Calculated properties

When cubic cesium tin trichloride (Pm-3m) is calculated with DFT-r2SCAN, the formation energy is -1.64 eV per atom.
We ran rev-vdW-DF2 on Sn2TeBr2 (R-3m) and found that its formation energy is -0.57 eV per atom.
We ran r²SCAN+rVV10 on K2PdBr6 (R-3) and found that its formation energy is -1.11 eV per atom.
We ran DFT-r2SCAN on olivine-type Lu2ZnS4 and found that its formation energy is -1.93 eV per atom.
When Li3La7(BO3)8 (P1) is calculated with DFT-r2SCAN, the formation energy is -3.16 eV per atom.
We ran DFT-r2SCAN on ZrCrSi (Pnma) and found that its formation energy is -0.63 eV per atom.
We ran r²SCAN+rVV10 on HfMoAs4 (Cm) and found that its formation energy is -0.55 eV per atom.
We ran DFT-r2SCAN on β-LiSn and found that its formation energy is -0.33 eV per atom. Experimentally, LiSn (ζ) has a formation enthalpy of -70.2 kJ/mol.
We ran rev-vdW-DF2 on SrCu2O3 (Pmmm) and found that its formation energy is -1.45 eV per atom.
When Sr3SnTe4 (I4/mmm) is calculated with DFT-r2SCAN, the formation energy is -1.57 eV per atom.
When LiSO3F (lithium fluorosulfonate) (C2/m) is calculated with r²SCAN+rVV10, the formation energy is -1.96 eV per atom.
When ZrSnO3 (R-3) is calculated with r²SCAN+rVV10, the formation energy is -2.70 eV per atom.